We ran rev-vdW-DF2//r2SCAN+rVV10 on HCOOH adsorbed on bare Si(100), with buckled dimers (p(2×2)) (coverage 0.85 per nm², reacted: split into CHO2 (on Si) and H (on Si), 1 O-H bond opened) (remark: the same calculation in r2SCAN+rVV10 missed its lab check; other products may be lower) and found that its E_ads for reactive adsorption from the gas phase (negative if exothermic) is -2.42 eV.